compound	symmetry	system	functional	ionization energy [eV]	measured
aluminum tin fluoride (AlSnF₅)	P2₁/c	(0 0 1)-oriented surface	DFT-r2SCAN	7.33	-
barium manganese oxide (BaMnO₃)	Pnma	(0 1 1)-oriented surface	DFT-r2SCAN	4.28	-
barium osmium hydride (Ba₂OsH₆)	Fm3̄m	(1 1 1)-oriented surface	DFT-r2SCAN	2.64	-
potassium manganese vanadium oxide (K₂MnV₂O₇)	P4̄2₁m	(0 0 1)-oriented surface	r2SCAN+rVV10	2.89	-
wurtzite AlAs	P63mc	(10-10) surface	r2SCAN+rVV10	5.60	AlAs (F-43m): ionisation energy = 6 eV
cesium aluminum oxide (CsAlO₂)	P2/m	(1 0 1̄)-oriented surface	DFT-r2SCAN	2.99	-
mercury sulfide (HgS₂)	C2/c	(1 0 0)-oriented surface	DFT-r2SCAN	5.48	-
bismuth titanium oxide (Bi₂Ti₂O₇)	P4₁2₁2	(1 0 0)-oriented surface	DFT-r2SCAN	6.19	-
La3Ti2Ge4N11	P4bm	(110) surface	DFT-r2SCAN	3.48	-
calcium telluride (CaTe)	Pm3̄m	(1 0 0)-oriented surface	r2SCAN+rVV10	5.84	-
lithium tantalum nitride (LiTaN₂)	I4̄2d	(1 0 0)-oriented surface	DFT-r2SCAN	3.88	-
Cs₃Bi₂NbV₂O₁₂	Cc	(0 1 0)-oriented surface	DFT-r2SCAN	5.29	-